Simulation summary

1. perovskite-phase SrTiO3 with Ba occupying 1 of the Sr sites and Zr occupying 1 of the Ti sites in 8 formula units, one quasi-random cell, stress-free, space group R3, pseudocubic axes a ≤ b ≤ c: LDA (remark: not checked against measurements; omits the quantum motion that keeps real SrTiO3 non-polar; includes local shifts around the defects) avg. Ti polar shift ∥ a 0.061 Å, mean Ti polar displacement along the b axis 0.061 Å, average Ti polar off-centering along c 0.061 Å
2. θ-aluminum oxide, silicon-on-aluminum substitution (SiAl), on Al bonded to 4 O at 1.77 Å on average, magnetization 1 μB per cell at charge 0 and 0 μB per cell at charge -1: r2SCAN (remark: one charge is never the lowest (negative U); from an extrapolated curve; such values missed their lab check) reorganization energy in charge state -1, from the optimized geometry of charge state 0 1.41 eV, electron–phonon coupling strength (Huang–Rhys factor) in charge state -1, from the geometry of charge state 0 19
3. HfB2 (hafnium diboride) in P6/mmm, hexagonal, interstitial tungsten (W_i): RPBE on r2SCAN geometries (remark: not checked against measurements; may not be converged with the cell's size; it pushes an atom of B off its site) W defect formation energy (reference: elemental bulk W) 13.02 eV
4. a-InGaZnO (In:Ga:Zn = 1:1:4), Zn atom (neighbours O at 1.94, 1.98 and 2.14 Å; H at 1.62 Å; nearest metal Zn at 2.93 Å; 1.62 Å from the defect) at an O vacancy holding one H (charge -1; as H on metal; the missing O was bonded to 1 Ga and 2 Zn; nearest metals Ga at 1.6 Å, Zn at 1.7 Å, Zn at 2.3 Å, Zn at 3.1 Å and Zn at 3.2 Å): r2SCAN (remark: not checked against measurements; a learned potential made the glass; metals trap two of the electrons, and in HSE06 such forms are almost never as stable as charge +1; without the cell's charged background, about 0.2 eV higher per unit of positive charge; with the core hole its sign may differ) initial-state Zn 1s core-level binding energy shift relative to the Zn average in the defect-free film 0.50 eV, Zn 1s BE shift (initial state only, same atom, defective minus pristine) 0.38 eV
5. reaction Rh(C2H4)2(Cp)* → Rh(C2H4)2* + (Cp)* on Rh(100): harmonic transition-state theory on rev-vdW-DF2 (remark: this method missed its lab check on barriers; an adsorbate's ring lies on the surface, and has nearly left its metal; the barrier may be too low, as DFT didn't follow the whole path) log10 k_fwd (s⁻¹) at 200 °C 10.4, log10 k_fwd (s⁻¹) at 300 °C 10.8, log10 k_fwd (s⁻¹) at 400 °C 11.1
6. unpassivated clean GaSb(110) surface, neutral Te atom on Sb's site, 1.58 nm² simulation cell: r2SCAN+rVV10 mean bond distance from Te in the top atomic layer to neighbouring host atoms 2.70 Å, average Te–host bond length for Te in the second atomic layer 2.74 Å, average Te–host bond length for Te in the third atomic layer 2.77 Å, mean length of the Te atom's bonds to the host in the fourth atomic layer 2.75 Å, average Te–host bond length for Te in the sixth atomic layer 2.74 Å
7. amorphous In-Ga-Zn oxide (In:Ga:Zn = 5:1:3), Ga atom (bonded to 4 O; 3.70 Å from the defect) at an O vacancy with one H 2.4 Å away (charge -1; as H on metal; the missing O was bonded to 2 In, 1 Ga and 1 Zn; the metals nearest to the vacant site are In at 1.5 Å, In at 1.8 Å, Zn at 2.6 Å, Ga at 2.9 Å and Zn at 3.7 Å): r2SCAN (remark: not checked against measurements; a learned potential made the glass; it may ionize in a larger cell; metals trap two of the electrons, and in HSE06 such forms are almost never as stable as charge +1; without the cell's charged background, about 0.2 eV higher per unit of positive charge; with the core hole its sign may differ) initial-state Ga 1s core-level binding energy shift relative to the Ga average in the defect-free film -0.49 eV, Ga 1s BE shift (initial state only, same atom, defective minus pristine) -0.37 eV
8. dissociation of adsorbed CH3CH2OH into adsorbed CH3CHOH and H on Ir(111) with 1.9 preadsorbed Cp ligands per nm², periodic surface cell of 1.61 square nanometres: rev-vdW-DF2 (remark: this method missed its lab check on clean surfaces' barriers; the layer has a lower arrangement that the search missed; it binds differently on the clean surface; the clean surface's cell may differ in width) ΔΔE_TS (covered − clean, each vs. gas phase) 0.14 eV
9. cubic yttria, nitrogen-on-oxygen substitution complexed with a missing oxygen atom (NO–VO), charge +2, spin 1/2, about C1 symmetry, nucleus: Y with 5 O at 2.22 to 2.34 Å and 1 N at 2.39 Å, 2.39 Å from the atom with the most spin: DD-PBE0 on HSE06 geometries N↑ − N↓ in the atom's Voronoi cell -0.002 electrons
10. Q³ α-cristobalite SiO2(101) surface (4.9 SiOH nm⁻²), band of the torsion of NH2 bonded to Hf (mixed with the bend of OH bonded to Hf and Si; one mode per cell) at the reacting site after the step O-HfBr3* + NH3 → O-HfBr2(NH2)* + HBr (earlier: HfBr4 binds at O-H and loses Br as HBr), slab model with a cell area of 1.6 nm²: r2SCAN+rVV10 (remark: such values missed their lab check in r2SCAN+rVV10; the product may have lower forms; less sure, as it couples to atoms that were held) harmonic frequency 433 cm⁻¹
11. NH2/NH-terminated β-Si3N4(0001) (6.0 NH2 nm⁻², 6.0 NH nm⁻²), band of the antisymmetric N-H stretch of hydrogen-bonded NH2 bonded to Hf and Si (mixed with the N-H stretch of weakly hydrogen-bonded NH2 bonded to Hf and Si; one mode per cell) at the reacting site after the step N-H* + HfI4 → N-HfI3* + HI, slab model with a cell area of 1.5 nm²: PBEsol (remark: not checked against measurements; the product may have lower forms) IR intensity per cell with the field normal to the surface 28 km/mol
12. OsSi in Pm-3m, free-standing 1.87 nm thick (110) film, 9 atomic layers: PBEsol on rescaled r2SCAN geometries N(EF) 0.364 states/(eV atom)
13. SiO2/4H-SiC(11-20) structure after nitridation, N atom (bonded to 1 C at 1.55 Å and 2 Si at 1.78 to 1.80 Å; bonded to the added C; 0.9 Å into the 4H-SiC from the interface) at C on Si's site (charge 0; 0.9 Å into the 4H-SiC from the interface) in a stack: PBEsol ΔSCF on HSE06 geometries (remark: atoms' shifts narrowly missed their lab check; one small model of the interface) N 1s XPS peak position in binding energy (4H-SiC VBM at zero, calibrated to one measured peak) 397.13 eV
14. a-InGaZnO (In:Ga:Zn = 3:1:1), Ga atom (bonded to 4 O at 1.81 to 1.88 Å), pristine structure from quench run 8: r2SCAN with semicore states (remark: such values missed their lab check; a learned potential made the glass) ⁷¹Ga quadrupolar coupling constant C_Q -15.7 MHz
15. beta-gallium(III) oxide, zirconium-on-gallium substitution complexed with a missing gallium atom (ZrGa–VGa), Ga sites: CN = 4 to O, d_avg = 1.84 Å, and CN = 4 to O, d_avg = 1.84 Å, M = 2 μB (q = +2), 1 μB (q = +1): r2SCAN (remark: the same atoms are lower as another defect; one charge is never the lowest (negative U); the spin is unsure; the pair isn't bound at some charges; from an extrapolated curve; such values missed their lab check) reorganization energy in charge state +2, from the optimized geometry of charge state +1 1.17 eV
16. amorphous indium zinc oxide with an atomic In:Zn ratio of 1:2, O atom (bonded to 1 In and 3 Zn at 1.91 to 2.26 Å), pristine structure from quench run 5: r2SCAN with semicore states (remark: such values missed their lab check; a learned potential made the glass) ¹⁷O NMR quadrupolar coupling parameter C_Q -1.52 MHz
17. α-AlF3(01-12) with an added AlF3 monomer, ligand transfer F* + AlCl(CH3)2 → Cl* + AlF(CH3)2, which hands Cl to the added Al atom (originally bonded to 5 F; already with 1 Cl in place of as many F), in-plane supercell area: 1.92 nm2: RPBE//r2SCAN+rVV10 (remark: r2SCAN+rVV10 missed its lab check on barriers; a higher saddle may lie on the way; a lower path may exist; the saddle covers only part of the step) energy barrier from the adsorbed state 2.30 eV, transition-state energy relative to the separated reactants 1.33 eV, reverse activation barrier relative to the adsorbed products 2.45 eV, largest cumulative energy rise from any state to a later one on the reaction and desorption pathway 2.30 eV
18. SiC(CH3)(NCH3)2 adsorbed on Ni(111): optB88-vdW//rev-vdW-DF2 (remark: the same calculation in rev-vdW-DF2 missed its lab check; some starts fell apart, so it may be short-lived) formation energy referenced to gas-phase CH4, NH3, SiH4 and H2 3.92 eV
19. the reaction Al(dmap)Cl2* → AlCl2* + dmap* on Al/Cu-terminated θ-CuAl2(101), dmap: 1-dimethylamino-2-propoxide: optB88-vdW//rev-vdW-DF2 (remark: the same calculation in rev-vdW-DF2 missed its lab check) activation energy from the adsorbed reactant 1.42 eV, transition-state level on the energy profile, with the gas-phase reactant as zero -0.36 eV
20. amorphous indium zinc oxide with an atomic In:Zn ratio of 1:5, O atom (bonded to 1 In and 3 Zn; 3.99 Å from the defect) at interstitial H (charge -1; as H on metal; nearest metals Zn at 1.7 Å, Zn at 1.7 Å, Zn at 2.9 Å, Zn at 3.1 Å and Zn at 3.2 Å): r2SCAN (remark: such values missed their lab check; a learned potential made the glass; usually not the lowest form at this charge) ¹⁷O NMR quadrupolar coupling parameter C_Q 3.22 MHz, EFG asymmetry parameter η 0.32
21. 2H-WSe2:V (P63/mmc, 12.5% W-site substitution, [V] = 2.0×10²¹ cm⁻³), layered bulk, periodic dopants (q = 0), undoped r2SCAN+rVV10 cell, w/o SOC: HSE06 on r2SCAN+rVV10 geometries (remark: not checked against measurements; the valence band edge is ill-defined) V d-band center (majority spin, in the conduction band) relative to the valence band maximum 2.00 eV, Ed,min − EV for the majority-spin V d level in the conduction band 1.52 eV, top of the majority-spin V d level in the conduction band above the valence band edge 2.61 eV, occupancy of the V d level in the conduction band, majority spin 0.0 %, share on V of the majority-spin V d level in the conduction band 46 %
22. H3PO4-induced splitting of In(OH)F(H2O)-OIn(OH)2(H2O) (In2O3 model cluster) at its In–O bond under aqueous conditions, plus 3 explicit H2O, etchant conc. 1 M, route beginning with attachment of the incoming group to the metal: ωB97M-V/C-PCM//B3LYP-D4 (remark: this method missed its lab check; the metal has fewer neighbors than in many solids, so may react far more easily than its film; the metal may hold too few waters; ωB97M-V's barriers on metals are below measured ones; forms with a further bridge, which can be much lower, were left out) effective activation Gibbs energy at 25 °C (maximum rise above the lowest preceding minimum, reactants included) 49.6 kJ/mol, decadic logarithm of the Eyring–Polanyi rate per bond in s⁻¹ at 25 °C with etchant at 1 mol dm⁻³ 4.1
23. Ni2Si (dinickel silicide) in Pnma, orthorhombic, vacancy-mediated scandium diffusion, at a Ni lattice site with a paired Ni vacancy, cell axes ordered b < a < c: r2SCAN Bader atomic charge of scandium in the transition-state configuration 1.44 e, m_Sc at the TS 0 μ_B, transition-state relaxation volume 9.4 Å^3, minimum Sc-Ni distance at the transition state 2.35 Å, minimum Sc-Si distance at the transition state 2.49 Å
24. amorphous In-Ga-Zn oxide (In:Ga:Zn = 1:2:1), O atom (bonded to 1 In, 1 Ga and 2 Zn; 3.86 Å from the defect) at interstitial H (charge +1; as a hydroxyl; nearest metals Ga at 2.5 Å, Ga at 2.5 Å, Zn at 2.9 Å, In at 3.0 Å and In at 4.0 Å): HSE06 on r2SCAN geometries (remark: such values missed their lab check; a learned potential made the glass; includes a lasting rearrangement of the glass; the sign means little, as η is near 1) ¹⁷O NMR quadrupolar coupling parameter C_Q -3.65 MHz
25. dissociation of adsorbed RhCl(CO)2 into adsorbed RhCl(CO) and CO on the Al/Rh-terminated RhAl(110) surface bearing 5.9 CH3 per nm², periodic surface cell of 1.01 square nanometres: harmonic transition-state theory on RPBE//rev-vdW-DF2 (remark: any barrier to entering the layer is left out; may be too fast, as any rise to the separated fragments isn't counted) log10(reaction probability per collision from the gas) at 300 °C, site blocking by the layer ignored -3.7
26. amorphous indium gallium oxide with an atomic In:Ga ratio of 1:5, O atom (bonded to 3 Ga; 3.79 Å from the defect) at interstitial H (charge -1; as H on metal; nearest metals Ga at 1.5 Å, Ga at 2.7 Å, Ga at 2.9 Å, In at 3.2 Å and Ga at 3.3 Å): LAK on r2SCAN geometries (remark: such values missed their lab check; a learned potential made the glass; usually not the lowest form at this charge; includes a lasting rearrangement of the glass) ¹⁷O NMR quadrupolar coupling parameter C_Q 6.76 MHz
27. aqueous cleavage of the Si-C bond of SiF3-CH=CH2 (a cluster model of a low-k film, as made or after a plasma) by water, in pure water, 3 extra waters treated explicitly, associative pathway other than the most favorable one found: PBE0-D3(BJ)/SMD//B3LYP-D4 (remark: this method missed its lab check) effective activation Gibbs energy at 25 °C (maximum rise above the lowest preceding minimum, reactants included) 114.2 kJ/mol
28. zinc-blende GaAs in F-43m, Ga on As's site next to O on As's site, charge +1, atom: O with 3 Ga at 1.98 to 2.01 Å, part of the defect: HSE06 ΔSCF on r2SCAN geometries (remark: such values missed their lab check; the ground state's spin is unsure; one k-point can split like atoms by about 0.3 eV) O 1s core-level shift with respect to O_As in the +1 charge state -0.09 eV
29. a-InGaZnO (In:Ga:Zn = 2:3:1), O atom (neighbours Ga at 1.90 Å (which has 5 O), Ga at 1.98 Å (4 O), In at 2.11 Å (5 O), Zn at 2.20 Å (5 O); 2.47 Å from the defect) at an O vacancy (charge 0; the missing O was bonded to 2 In and 2 Ga; nearest metals Ga at 1.6 Å, In at 1.8 Å, In at 2.5 Å, Ga at 2.8 Å and Zn at 2.9 Å): r2SCAN (remark: not checked against measurements; a learned potential made the glass; with the core hole its sign may differ) initial-state O 1s core-level binding energy shift relative to the O average in the defect-free film 0.60 eV, O 1s BE shift (initial state only, same atom, defective minus pristine) 0.64 eV
30. amorphous GaF3, reaction Ga* + F* + C2H6(g) → Ga(C2H5)* + HF(g) at a top Ga atom (originally bonded to 5 F), 1.39 nm² cell: RPBE//r2SCAN+rVV10 (remark: not checked against measurements; one site of one small amorphous model) ΔE_rxn for the ligand-uptake step 0.39 eV
31. the gas-phase dissociative ionization e⁻ + YH(OiPr)2 → YH(OiPr)⁺ + OiPr + 2 e⁻: ωB97M-V//ωB97X-D3(BJ) (remark: not checked against measurements) 0 K thermochemical limit for the reaction 10.63 eV
32. B1 tantalum monocarbide, V_Ta-mediated Zr_Ta diffusion, path: the lowest for long-range travel: PBEsol (remark: a rival form or path lies close; not checked against measurements) lowest eigenvalue of the saddle-point elastic dipole tensor relative to the orientation-averaged ground state (positive for lattice expansion) -1.2 eV, ΔP2 (ΔP1 ≤ ΔP2 ≤ ΔP3), principal values of the saddle-point elastic dipole minus the orientation-averaged ground-state dipole, positive = expansive 10.8 eV, maximum eigenvalue of the elastic dipole difference P_saddle − ⟨Pgs⟩, with ⟨ ⟩ the average over orientations (positive = expansive) 37.2 eV